Simulation summary

Within r²SCAN+rVV10, an unsupported ultrathin film of alpha-phase Al₂O₃ (corundum, R3̄c) consisting of 8 cation layers parallel to (011̄2) (hkl in the 4.8 × 4.8 × 13.0 Å setting, 2×2 supercell, unpassivated, 2 Mg-substituted Al sites and 1 O vacancy per 97 Å² cell, dopants in the centre of the film) (remark: not checked against measurements) is found to have a mean effective coordination number (ECoN) of Mg of 4.75, a mean Mg bond distance of 1.966 angstrom, an average Bader charge on the magnesium atoms of 1.66 e, a Mg–Mg NN distance of 3.72 angstrom, a shortest Mg–vacancy distance d(Mg–V_O) of 1.95 angstrom and an average change in bond vectors far from the dopants of 0.02 angstrom.